DFT results

underdense amorphous InGaZnO₄ of density 4.75 g/cm³, metal with a share of the trapped electrons at interstitial H (charge -1; with two electrons trapped on metals) by r²SCAN ΔSCF (remark: not checked against measurements; a learned potential made the glass; without the cell's charged background, about 0.2 eV higher per unit of positive charge; some sites may ionize in a larger cell; some sites include a lasting rearrangement of the glass; most sites are probably less stable than at charge +1) => In 3d XPS binding-energy shift from the element's average in the defect-free film (mean over the 3 sites 5-fold coordinated by O) -0.64 eV
α-As₂Te₃, Li interstitial defect (Liᵢ) by DFT-HSE06 => shortest Li–As bond length, q = +1 2.67 Å
4H-SiC (space group P6₃mc), Sb substitutional on C (Sb(C)), 4H phase, C h-site, charge state 0, spin magnetic moment 1 μB by DFT-HSE06 (remark: from a small supercell, whose images affect the defect strongly) => separation between the antimony atom and each of its 2 nearest silicon atoms 2.29 Å, stretching force constant between antimony and each of its 2 nearest silicon atoms 18.9 eV/Å², Sb–Si distance (3rd nearest Si atom) 2.31 Å, k_stretch(Sb–Si) for the 3rd nearest Si 17.3 eV/Å², Sb–Si distance (4th nearest Si atom) 2.33 Å, Sb–Si stretching force constant for the 4th nearest Si atom 15.6 eV/Å²
Si0.5Ge0.5(100)-(2×1), with one H on each dimer atom, reaction Ge-H* + Si2H6 → Ge-SiH2(SiH3)* + H2, 1.22 nm² cell by rev-vdW-DF2//r²SCAN+rVV10 (remark: r2SCAN+rVV10 missed its lab check on barriers; one random arrangement of the alloy) => ΔE‡ (from the adsorbed state) 1.76 eV, transition-state level, with the zero of energy at the separated reactants 1.41 eV
SiOₓ glass (x = 1.75, simulated as Si₄₀O₇₀), reaction Si-O + NH3 → Si-NH2 + H-O of one molecule with one Si-O bond, representative scissile bond of 1.61 Å, attacked Si center 4-fold coordinated by O, departing O 2-fold by Si with a bond angle of 142° by r²SCAN+rVV10 (remark: the glass is a bond-switching model; rough, as the saddle's unstable mode wasn't resolved) => zero-point energy correction to the transition-state energy relative to the free gas and the empty glass 0.03 eV
bare Cu(111), surface Cu atom (bonded to 9 Cu, and to S of the adsorbate; 0.1 Å above the adsorbate-free surface's top heavy atom; one of 2 alike) beside the adsorbed product of the step EtSH → SEt* + H* (EtSH dissociates at a bond to H), coverage 1.14 per nm² by r²SCAN ΔSCF on r²SCAN+rVV10 geometries (remark: its lab check passed, but had no case like this; the product may have lower forms) => BE(Cu 2p3/2) relative to the Fermi edge with single-line experimental calibration 932.72 eV, copper 2p3/2 core-electron binding energy shift (ΔCEBE) from the same level in the substrate -0.08 eV, initial-state component of the Cu 2p3/2 binding energy shift with respect to the substrate line 0.01 eV, final-state contribution to the Cu 2p3/2 core-level shift relative to the substrate peak -0.09 eV
lone Li atom on free-standing graphene with a N–O alternately co-doped double vacancy (4 rim atoms substituted) by RPBE on r²SCAN+rVV10 geometries (remark: the same calculation in r2SCAN+rVV10 missed its lab check) => depth of the deepest binding site below the free-atom energy (positive if bound) 3.55 eV, ΔE_min (ref. adatom on pristine sheet) -2.52 eV
wurtzite AlN co-doped with Be (16.7% of cation sites) and Zr (16.7% of cation sites), no applied stress, one SQS realization with cell contents Al₃₂Be₈Zr₈N₄₈ by DFT-r2SCAN (remark: the same calculation in HSE06 missed its lab check) => calculated band gap Eg (counting any defect levels) 2.6 eV
first intermediate in the aqueous cleavage of the Si-N bond of Si(OSi(OH)3)(OH)2-NHSiH3 (a cluster model of nitride with silica on it) by HF2⁻, 3 further explicit waters, etchant at 1 mol/L, associative path; at this point: adduct by ωB97M-V/SMD//B3LYP-D4 => Wiberg bond order (WBO) of the silicon–nitrogen bond to the leaving group 0.72, IAO partial charge of the central Si 1.86 e, IAO charge on the leaving N -1.18 e, Wiberg bond order (WBO) of the new silicon–fluorine bond 0.41
grain-boundary diffusion of C along the (10-12)[1-210] symmetric tilt boundary of hcp Ru by DFT-PBEsol (remark: the same calculation in r2SCAN missed its lab check) => segregation energy referenced to the solute's lowest-energy site in bulk Ru (negative values favor segregation) -0.84 eV
formation of Ta(CH₃O)(NH)* and CH₃OH* from Ta(CH₃O)₂(NH)* and H* on the nitrogen-terminated (10-11) facet of ε-TaN by harmonic transition-state theory on RPBE//rev-vdW-DF2 (remark: the saddle is only one stage's, and another may be higher; DFT didn't follow the whole path) => log10 of the forward reaction rate per site in s⁻¹ at unit coverages and 200 °C -16.3, log10 of the forward reaction rate per site in s⁻¹ at unit coverages and 300 °C -11.0, log10 of the forward reaction rate per site in s⁻¹ at unit coverages and 400 °C -7.2, base-10 logarithm of the per-site reverse rate constant in s⁻¹ at 300 °C and unit coverages 2.4
the gas-phase dissociative electron attachment e⁻ + WCl2Br → WCl2⁻ + Br by r²SCAN-D4//ωB97X-D3(BJ) (remark: not checked against measurements; includes a large, rough spin-orbit shift; a ground state's spin is unsure) => thermochemical threshold at 0 K 2.26 eV